First-principles data

LDA predicts that AgPtCu in P4/nmm (on the lattice of CoPtCu) has an electronic density of states near the Fermi level (within about 0.2 eV) of 0.348 states/eV per atom. vdW-DF predicts that Ti6PdSn in Pm-3, #200 (remark: doubtful: the average over energy may be far from the value at the Fermi level itself, and can even change the other way) has an electronic density of states near the Fermi level (within about 0.2 eV) of 1.190 states/eV per atom. HSE06 gives MnPd5 in P-62m, #189 (remark: not the ground state) an electronic density of states near the Fermi level (within about 0.2 eV) of 0.523 states/eV per atom, a near-EF spin polarization of -59.20 %, a VRH shear modulus G of 48.64 GPa, an isotropic Young's modulus in the Voigt–Reuss–Hill (VRH) scheme of 132.1 GPa, an elastic modulus C11 of 228.5 GPa and an elastic modulus C12 of 127.9 GPa. optB88-vdW gives ZrPtRuZn in F-43m, #216 an electronic density of states near the Fermi level (within about 0.2 eV) of 0.175 states/eV per atom and an avg. Fermi velocity vF of 4.773 10⁵ m/s. HSE06 predicts that La3AlO in Pm-3m, #221 (strained +2.25% in shear between [110] and [001]) has an electronic density of states near the Fermi level (within about 0.2 eV) of 0.454 states/eV per atom, a strain energy of 1.336 meV atom⁻¹ and a τ_shear of 0.819 GPa. MS-PBEl predicts that HfPdNiCu in Pmmm, #47 has an electronic density of states near the Fermi level (within about 0.2 eV) of 0.714 states/eV per atom and an avg. Fermi velocity vF of 3.046 10⁵ m/s. optB86b-vdW predicts that TiTa2CN2 in P3m1, #156 has an electronic density of states near the Fermi level (within about 0.2 eV) of 0.533 states/eV per atom, a near-EF spin polarization of 11.60 % and a largest local spin magnetic moment μ_spin of 0.414 Bohr magnetons. WC gives Pd3Cu2Ge in Cmmm, #65 an electronic density of states near the Fermi level (within about 0.2 eV) of 0.273 states/eV per atom.